Simulation summary

Calculations on the reaction Ti(CH3NCH2)(N(CH3)2)3* → Ti(N(CH3)2)3* + CH3NCH2* on Al-terminated γ-TiAl(110) with r²SCAN+rVV10//rev-vdW-DF2 (remark: this method puts whole depositions too far uphill; the slab's lower magnetic state isn't used) yield a reaction energy (each species adsorbed separately) of -0.83 eV.